Calculated properties

According to LDA+SOC, CsKIn3 in I4/mmm has a formation energy from the elements of -0.2 eV per atom.